| Crystal | Space group | Method | Density [g/cm³] | Energy above competing phases [meV/atom] | Cohesive energy [eV/atom] | States at Fermi level [per eV per atom] |
|---|---|---|---|---|---|---|
| SrLa3Ru | Cmmm | r2SCAN meta-GGA | 5.29 | 55 | 4.14 | 1.02 |